Computed values

| Compound | Case | Functional | Remark | Formation energy E_f [eV] |
|---|---|---|---|---|
| orthorhombic PdSe2 | neutral antisite Pd on the Se sublattice, Se-rich environment, 24 atoms per supercell | MACE-MPA-0 (machine-learned potential) | doubtful: it includes the strain energy of another functional's geometry | 1.62 |